First-principles data

With PBE, we obtain for the (001) face of ordered Ge0.5Sn0.5O2 (space group No. 14) (5.1 Å slab) an electron affinity of 6.21 eV. Calculations on the (100) face of ordered Ga0.5Al0.5As (space group No. 31) (12.2 Å slab) with r2SCAN yield an electron affinity of 4.10 eV. Calculations on a sheet of GeSb2Se4 (space group R3m) (1 layer) with r2SCAN+rVV10 (remark: doubtful) yield an electron affinity of 4.71 eV. Calculations on a (010) film of PbCO3 (about 8 Å thick, with Se for the outermost O) with WC yield an electron affinity of 3.38 eV. Calculations on the (11-20) face of BAlN2 (space group No. 156) (7.1 Å slab) with MS2 yield an electron affinity of 2.34 eV. Calculations on the (11-20) face of AgBiS2 (space group No. 166) (4.0 Å slab) with PBEsol yield an electron affinity of 3.46 eV. With PBEsol+D3(BJ), we obtain for the (111) face of vacancy-ordered double perovskite Cs2SnCl6 (6.2 Å slab) an electron affinity of 3.81 eV. With PBE, we obtain for the (010) face of BaSrZn2O2S2 (space group No. 38) (3.9 Å slab) an electron affinity of 1.47 eV. With PBEsol+D3, we obtain for a 2D form of BiSbI6 (space group No. 146) (1 layer thick) an electron affinity of 4.04 eV. With r2SCAN, we obtain for a neutral sulfur vacancy (site 3 of 5) in a sheet of W2MoS5Se (27-atom host supercell) (remark: doubtful) an electron affinity of 4.85 eV. With PBE, we obtain for the (010) face of ordered Hf0.5Zr0.5O2 (space group No. 7) (15.9 Å slab) an electron affinity of 3.42 eV. Calculations on the (101) face of rutile GeO2 (9.7 Å slab) with LDA yield an electron affinity of 6.08 eV. With PBE0, we obtain for the (11-20) face of InScZnO4 (space group No. 160) (8.5 Å slab) an electron affinity of 2.52 eV. Calculations on the (110) face of BSb (space group No. 216) (3.7 Å slab) with vdW-DF-cx yield an electron affinity of 4.18 eV. Calculations on the (11-20) face of In5P2AsSb2 (space group No. 160) (8.7 Å slab) with PBEsol+D3(BJ) yield an electron affinity of 3.84 eV. Calculations on a neutral In vacancy in a sheet of InGaS2 (36-atom cell) with r2SCAN (remark: doubtful) yield an electron affinity of 6.39 eV.